Calculated properties

FeAg2Cu [P4/mmm] was studied in DFT-LDA (remark: doubtful: it includes the strain energy of another functional's geometry), where its formation energy equals 0.32 eV atom⁻¹.
molybdenum diarsenide [Cmc21] was studied in HSE06 hybrid DFT (remark: doubtful: it includes the strain energy of another functional's geometry), where its formation energy equals -0.31 eV atom⁻¹.